Task: estimate the r2SCAN result for the tetragonal Au1 Ca1 Zn3 (100) surface (I4mm, #107) (8.1 Å film).
Answer: mean distance to the nearest neighbour 2.633 Å, distance between the film's outermost nuclei 6.211 Å and shortest distance between two atoms 2.502 Å

Q: What does PBEsol give for a (100) film of Al4 Mg1 Y1 (about 9 Å thick ({11-20} on the underlying hexagonal axes), with Cd for the outermost Mg)?
A: The mean distance to the nearest neighbour is 2.791 Å, the height between the outermost atoms is 7.095 Å and the distance from a replaced site to the nearest atom of the rest of the film is 3.102 Å.

Task: estimate the r2SCAN result for the tetragonal Au4 Bi1 Pd5 (110) surface (P4/mmm, #123) (7.1 Å film) (remark: doubtful: the cells may differ in a second way, such as a distortion that only some of them made, so their differences needn't come from the stated change).
Answer: mean distance to the nearest neighbour 2.769 Å, distance between the film's outermost nuclei 5.201 Å and shortest distance between two atoms 2.728 Å

Task: estimate the r2SCAN result for the trigonal As1 Hg2 K2 Sb1 (11-20) surface (P3m1, #156) (9.3 Å film).
Answer: mean distance to the nearest neighbour 2.837 Å, distance between the film's outermost nuclei 7.976 Å and shortest distance between two atoms 2.495 Å

Task: estimate the r2SCAN result for the monoclinic C3 Hf2 Ta2 (001) surface (C2/m, #12) (10.6 Å film).
Answer: mean distance to the nearest neighbour 2.150 Å, distance between the film's outermost nuclei 8.870 Å and shortest distance between two atoms 2.020 Å

Q: What does r2SCAN give for the orthorhombic Rh5 Ti6 V1 (010) surface (Cmmm, #65) (6.4 Å film)?
A: The mean distance to the nearest neighbour is 2.603 Å, the distance between the film's outermost nuclei is 4.320 Å and the shortest distance between two atoms is 2.551 Å.

Q: What does HSE06 give for the (100) surface of Mg2Cd3S3Se2 (Imm2) (8.3 Å film)?
A: The mean distance to the nearest neighbour is 2.480 Å, the distance between the film's outermost nuclei is 7.026 Å and the shortest distance between two atoms is 2.390 Å.

Q: What does r2SCAN give for the tetragonal Pd1 Ti1 Zr1 (100) surface (P4/nmm, #129) (7.9 Å film)?
A: The mean distance to the nearest neighbour is 2.716 Å, the distance between the film's outermost nuclei is 6.271 Å and the shortest distance between two atoms is 2.580 Å.

Q: What does PBEsol give for the rhombohedral Al1 Co2 Ni1 (11-20) surface (R3m, #160) (5.1 Å film)?
A: The mean distance to the nearest neighbour is 2.354 Å, the distance between the film's outermost nuclei is 4.363 Å and the shortest distance between two atoms is 2.309 Å.

Q: What does PBEsol give for the (110) surface of Hf5MnRh4 (P4/mmm) (9.0 Å film)?
A: The mean distance to the nearest neighbour is 2.666 Å, the distance between the film's outermost nuclei is 6.973 Å and the shortest distance between two atoms is 2.557 Å.

Q: What does r2SCAN give for the monoclinic C2 Cs1 N5 (001) surface (C2/c, #15) (6.0 Å film)?
A: The mean distance to the nearest neighbour is 1.529 Å, the distance between the film's outermost nuclei is 3.421 Å and the shortest distance between two atoms is 1.156 Å.

Q: What does r2SCAN give for the monoclinic Mo6 Ta1 Ti2 (001) surface (C2/m, #12) (8.2 Å film)?
A: The mean distance to the nearest neighbour is 2.605 Å, the distance between the film's outermost nuclei is 7.287 Å and the shortest distance between two atoms is 2.447 Å.

Q: What does r2SCAN give for the cubic In1 Pt1 Zr1 (110) surface (F-43m, #216) (9.0 Å film)?
A: The mean distance to the nearest neighbour is 2.686 Å, the distance between the film's outermost nuclei is 6.891 Å and the shortest distance between two atoms is 2.642 Å.

Task: estimate the r2SCAN result for the (11-20) surface of AgAl6 (R-3m) (7.2 Å film).
Answer: mean distance to the nearest neighbour 2.744 Å, distance between the film's outermost nuclei 5.810 Å and shortest distance between two atoms 2.715 Å

Q: What does HSE06 give for the monoclinic S2 Y1 (010) surface (C2/m, #12) (4.3 Å film)?
A: The mean distance to the nearest neighbour is 2.416 Å, the distance between the film's outermost nuclei is 2.794 Å and the shortest distance between two atoms is 2.099 Å.

Q: What does PBEsol give for a (110) film of Be1 Ge1 N2 (about 7 Å thick (on the ordered crystal's own axes), with Ca for the outermost Be)?
A: The mean distance to the nearest neighbour is 1.815 Å, the height between the outermost atoms is 7.210 Å and the distance from a replaced site to the nearest atom of the rest of the film is 2.250 Å.